When a neutral vacant Cd site (site 4 of 5) in Cd$_{5}$ZnS$_{6}$ in Pm, No. 6 (cell size N$_{atoms}$ = 24) is calculated with LDA (remark: doubtful: the moment doesn't fit the electron count, so bands are partly filled on this k-mesh), the calculated largest energy gap near the Fermi level is 0.992 eV and the calculated energy separation between the highest filled and lowest empty states is 0.000 eV. We ran LDA on Co$_{4}$NiCu$_{3}$ in R$\bar{3}$m, No. 166 and found that its N(E) within ~0.4 eV of E$_{F}$ is 1.209 states/eV per atom, its spin polarization P close to the Fermi level is -63.47 % and its maximum spin magnetic moment on a single atom is 1.535 μ_B. When Cr$_{2}$Ga$_{2}$Se$_{5}$S in Cm, No. 8 is calculated with vdW-DF2, the ΔE$_{f}$ is -0.6 eV per atom. We ran PET-OMAD-S (machine-learned potential) on the (11-20) surface of CaPdCuGa in R3m (4.3 Å film) and found that its specific surface energy is 1.1 J/m². When the (10-10) surface of Ca2Pd6Ge3 in P-62m (6.3 Å film) is calculated with HSE06 (remark: doubtful: it includes the strain energy of another functional's geometry), the specific surface energy is 1.0 J/m². When Cs$_{2}$NaVO$_{4}$(010) in P2$_{1}$/m, No. 11 (15.3-Å-thick slab) is calculated with r2SCAN, the ionization potential is 5.4 eV. We ran HSE06+D3(BJ) on Bi substituting for Se (site 2 of 5) in ordered HfS$_{0.75}$Se$_{1.25}$ in Pm, No. 6 (sublattice concentration 1/10) and found that its calculated energy separation between the highest filled and lowest empty states is 0.000 eV. We ran PBEsol on B substituting for C (next to 3 Mn and 3 Ti) in MnTi$_{3}$C$_{2}$As$_{2}$ in P3m1, No. 156 (sublattice concentration 1/8) and found that its N(E) within ~0.4 eV of E$_{F}$ is 0.469 states/eV per atom, its spin polarization P close to the Fermi level is 4.34 %, its total magnetization of the cell is 4.871 μ_B and its maximum spin magnetic moment on a single atom is 1.702 μ_B. When Cl substituting for P in Ba$_{4}$GeP in P4/mmm, No. 123 (sublattice concentration 1/4) is calculated with PBEsol, the length of lattice vector a is 5.471 Å, the c-axis lattice parameter is 7.702 Å, the ⟨d$_{NN}$⟩ (dopant site, 8-fold coordination) is 3.497 Å and the change in cell volume per atom is 0.599 %. When Pb$_{2}$Sn$_{6}$Se$_{5}$S$_{3}$ in Cm, No. 8 is calculated with r2SCAN+rVV10, the atomic volume is 26 Å³/atom. We ran PBEsol on a neutral Mo vacancy (14-fold site) in Zr2Mo3Si4 in P21/c (36-atom cell) and found that its N(E) within ~0.4 eV of E$_{F}$ is 0.530 states/eV per atom. We ran PBEsol on HfTiNi2 in R-3m and found that its N(E) within ~0.2 eV of E$_{F}$ is 0.777 states/eV per atom, its Fermi-surface average of v$_{F}$ is 2.194 10⁵ m/s, its G$_{VRH}$ is 53.41 GPa, its isotropic Young's modulus in the Voigt–Reuss–Hill (VRH) scheme is 143.1 GPa, its single-crystal elastic constant C11 is 254.8 GPa and its single-crystal elastic constant C12 is 123.5 GPa. We ran r2SCAN on W substituting for Ti in Ti$_{2}$GeN in P6$_{3}$/mmc, No. 194 (sublattice concentration 1/16) and found that its N(E) within ~0.4 eV of E$_{F}$ is 0.528 states/eV per atom. We ran PBEsol on Hg substituting for In in Ba2InReO6 in Fm-3m (1 in 4) and found that its substitution energy is 2.7 eV. We ran PBEsol on LiErS2 in R-3m and found that its maximum spin magnetic moment on a single atom is 2.761 μ_B. We ran RS-DDH on Te substituting for I (site 1 of 2) in CsRb$_{2}$YI$_{6}$ in R3, No. 146 (sublattice concentration 1/18) and found that its calculated energy separation between the highest filled and lowest empty states is 2.919 eV, its total magnetization of the cell is 1 μ_B and its maximum spin magnetic moment on a single atom is 0.603 μ_B.